DFT results

crystal  case  theory  remark  result
gas-phase abstraction from SiCl(CH3)3 by atomic hydrogen to form Si(CH3)3 and HCl  -  PW6B95-D3(BJ)//ωB97X-D3(BJ)  the same calculation in ωB97M-V missed its lab check on activation energies  activation enthalpy at 298 K relative to the separated reactants on the doublet surface 68.5 kJ mol⁻¹
gas-phase reaction SbH2(OH) → SbH + H2O  -  PBE0-D3(BJ)  not checked against measurements; the products need a change of spin  one-step activation enthalpy at 298 K 195.7 kJ mol⁻¹; one-step entropy change on activation at 298 K and 1 bar 4 J/(mol K)
gas-phase reaction Mg(NEtMe)2 → MgH(NEtMe) + MeN=CHMe  -  r2SCAN-D4//PBE0-D3(BJ)  not checked against measurements; the saddle lies below the separated products  one-step activation enthalpy at 298 K 104.2 kJ mol⁻¹
gas-phase reaction cyclo[C(CH3)(SiH3)CHCHCHCH] → cyclo[C(CH2)CHCHCHCH] + SiH4  -  r2SCAN+rVV10//PBE0-D3(BJ)  the same calculation in ωB97M-V missed its lab check on main-group barriers  ΔH‡(298 K), single step 275.6 kJ mol⁻¹
the gas-phase reaction B(OtBu)3 + H2O → B(OH)(OtBu)2 + tBuOH  -  ωB97M-V//PBE0-D3(BJ)  not checked against measurements; the barrier from the reactants' complex may be much higher  ΔH‡ (298 K), one step, relative to separated reactants 92.2 kJ mol⁻¹; one-step Gibbs free energy barrier at 298 K and 1 bar relative to the separated reactants 139 kJ mol⁻¹; one-step Gibbs free energy barrier at 500 K and 1 bar relative to the separated reactants 170 kJ mol⁻¹; one-step Gibbs free energy barrier at 700 K and 1 bar relative to the separated reactants 202 kJ mol⁻¹
the gas-phase reaction Si(nBu)(NMe2)3 → SiH(NMe2)3 + C4H8  C4H8: 1-butene  ωB97M(2)//PBE0-D3(BJ)  not checked against measurements  one-step activation enthalpy at 298 K 339.2 kJ mol⁻¹
gas-phase abstraction Co(tmeda)Cl2 + SiH3 → Co(tmeda)Cl + SiH3Cl  tmeda: tetramethylethylenediamine  ωB97M-V//ωB97X-D3(BJ)  this method missed its lab check on activation energies; the saddle lies below the separated products  activation enthalpy at 298 K relative to the separated reactants on the triplet surface -68.8 kJ mol⁻¹
ligand exchange between ZrCl4 and SiH3N(CH3)2 to give Zr(N(CH3)2)Cl3 and SiH3Cl in the gas phase  -  CCSD(T)//ωB97X-D3(BJ)  not checked against measurements; its basis overbinds saddles with such heavy atoms, so the barrier is probably too low  H(TS) − H(separated reactants) at 298 K on the singlet (S = 0) surface 19.6 kJ mol⁻¹